Simulation summary

potassium gold antimonide (K3Au3Sb2) (R-3m), substitutional Na on the K site (14-fold site), 1 in 12; MACE-MPA-0 (machine-learned potential); energy of substitution: 0.3 eV
AsGa2N (P3m1); DFT (PBEsol); unit-cell edge length a: 3.580 Å; c: 17.96 Å
molybdenum cobalt boride (MoCo2B4) (Immm), (001) surface, 12.4 Å film; DFT (r2SCAN); mean nearest-neighbour distance: 1.926 Å; slab thickness between the outermost nuclei: 10.60 Å; minimum interatomic distance: 1.783 Å
CNNbTi (C2/m); DFT (PBEsol); bulk modulus K: 301 GPa
scrutinyite (O2Pb), (100) surface, 7.6 Å film; DFT (PBEsol); ionization potential (IP): 7.8 eV
Suzuki-type Li6MgCl8 (Fm-3m), neutral Cl vacancy (5-fold site), 30-atom cell; DFT (PBEsol); average nearest-neighbor outward relaxation at the defect site: -0.006 Å; largest host-atom relaxation distance: 0.154 Å
CCsNS(100) (Pnma), 7.9 Å film; DFT (r2SCAN); E_vac − E_CBM: 0.9 eV
LiNbO3-type O3SnZn(11-20), 8.0 Å film; PET-MAD-S 1.6 (machine-learned potential); E_surf: 1.6 J/m²
gallium aluminum antimonide (Ga2AlSb3) (Imm2); TPSS; calculated electronic band gap: 0.6 eV
InGaN2 (P3m1), (11-20) surface, 6.7 Å film; vdW-DF2 (remark: doubtful: it includes the strain energy of another functional's geometry); E_surf: 1.2 J/m²
Bi2O2Se(100) (I4/mmm), 7.7 Å film; DFT (PBEsol); E_vac − E_CBM: 3.5 eV
Al4TeSeS2, neutral Se vacancy in a sheet, 32-atom cell; HSE06@PBE (remark: doubtful); E_vac − E_CBM: 3.8 eV
ThAl2 (P6/mmm), (11-20) surface, 6.6 Å film; SevenNet-l3i5 (machine-learned potential); E_surf: 1.2 J/m²
ordered NiP0.5As0.5 (C2/m); WC; average DOS within approximately ±0.4 eV of the Fermi level: 0.496 states/eV per atom
hafnium sulfide (HfS3) (P2_1/m), nanosheet, 1 layer; PBE+D3(BJ); ionization potential (IP): 5.9 eV
ordered WS0.5Se1.5 (C2/m); PET-MAD-S 1.6+D3(BJ) (machine-learned potential); cell volume per atom: 20 Å³ per atom